RhAlBr6 in C2 / HSE06+D3 / mean distance from the Br site to its 2 nearest neighbours: 2.482 Å